DFT results

1. α-cristobalite SiO2(101) with 4.9 single silanols per nm², reaction O-Mn(C5H5)* + H2O + H2O → O-Mn(OH)* + CpH + H2O (co-reactant's ligand exchange; following O-H* + MnCp2 → O-Mn(C5H5)* + CpH; the grafted Mn is bonded to one O and one OH of the surface), 1.63 nm² cell: r2SCAN+rVV10 (remark: the reference surface isn't in its lowest form; the reference surface relaxed to a lower form) Bader net atomic charge on the reacting Mn atom, transition state 1.47 e